Calculated properties

- monoclinic Zr2TiRuN4 (P2_1/m), neutral zirconium vacancy defect (VZr) (site 2 of 2), calculated in a cell of 32 atoms: HSE06 mean density of states in a window of roughly ±0.4 eV centred on E_F 0.153 states/eV per atom